Computed values

Task: estimate the WC result for CsK2Na2H5 in C2/m (remark: doubtful: it includes the strain energy of another functional's geometry).
Answer: ΔE_mix vs. C2/m CsK4H5 and C2/m CsNa4H5 22.49 meV atom⁻¹